* the reaction Me-amd* → CH3NC(CH3)NCH2* + H* on Co(0001), Me-amd: N,N'-dimethylacetamidinate: rev-vdW-DF2 (remark: this method missed its lab check) activation barrier relative to the adsorbed reactant 0.61 eV
* surface dissociation step Hf(NH₃)F₃* + * → Hf(NH₃)F₂* + F* on Hf/N-terminated HfN(100): r2SCAN+rVV10//rev-vdW-DF2 (remark: the same calculation in rev-vdW-DF2 missed its lab check) activation barrier relative to the adsorbed reactant 0.70 eV